Simulation summary

Compound	Space group	System	Theory	Remark	VBM depth below vacuum [eV]
Cd4MnS4Se(100) surface	I-4	13.8 Å thick	r²SCAN	-	5.63
RaCoN3(010) surface	C2/m	8.9 Å thick	HISS	-	2.72
InBiO4	Cmmm	(010) surface, 10.6 Å film	r²SCAN	-	7.67
Pb4SnTe5(100) surface	Immm	4.5 Å thick	r²SCAN	-	4.70
CsPb2Cl5(100) surface	Immm	10.8 Å thick	HLE16	-	7.72
CaTiF6	-	(001) film, about 8 Å thick, with Br for the outermost F	TASK	-	8.15
ordered PbSn2S1.5Se1.5(110) surface	P2/m	7.2 Å thick	GGA-PBEsol	-	4.92
BaBi2O6	P-31m	(11-20) surface, 11.2 Å film	HSE	-	8.12
MgZn2Te3(110) surface	C2221	11.8 Å thick	HSE	-	6.14
SnWMoS6	Cm	sheet, 1 layer	HSE06+D3	-	6.25
InSb2S4F	-	arsenic at the antimony position (5-fold site) in a sheet, 1 out of 8	r²SCAN	doubtful	6.19
ordered In0.5Ga0.5P(010) surface	Cm	10.0 Å thick	r2SCAN+SOC	-	5.46